transition-state theory on r2SCAN+rVV10 (no better than guessing on published processes) predicts that the initial uptake of bis(tert-butylimido)bis(dimethylamido)molybdenum with no inhibitor on clean TiN(100) vs. a-Al2O3 with 7.2 OH/nm² (under 10 Pa of precursor) (remark: this method missed its lab check on sticking probabilities; first steps on ideal surfaces, not a film's selectivity; one patch of a glass that a learned potential made; the slab has a lower form; this approach missed its lab check on selectivity; uptake on TiN(100) may be too high) has a log10 of the uptake rate on TiN(100) over that on Al2O3 (150 °C) of 0.0, a log10 of the uptake rate on TiN(100) over that on Al2O3 (250 °C) of 0.0 and a log10 of the uptake rate on TiN(100) over that on Al2O3 (350 °C) of 0.6.